Task: estimate the PET-OMat-S (machine-learned potential) result for Ba2CoAuN [P4/mmm] (at p = 4.5 GPa).
Answer: V/N 22.6 Å^3/atom

Q: What does PET-MAD-S 1.6 (machine-learned potential) give for FrRb2TaO4 [I-42m]?
A: The V/N is 24.0 Å^3/atom.

Q: What does PET-MAD-S 1.6 (machine-learned potential) give for CSi7 [I-42m]?
A: The V/N is 17.1 Å^3/atom.

Q: What does PET-MAD-S 1.6 (machine-learned potential) give for RbK2TeH [P4/mmm]?
A: The V/N is 31.6 Å^3/atom.